First-principles data

## bromellite (beryllium oxide), H-on-O substitution, q = -1, H displaced from the lattice site on relaxation, similar to a vacancy–interstitial complex
HSE06 hybrid DFT results
hydrogen–beryllium separation for the 5th closest Be in the combined coordination environment of H and its unrelaxed site: 2.92 angstrom
H–Be bond-stretching force constant (5th closest Be atom among the neighbours of H and of its original site): 0.0 eV/Å²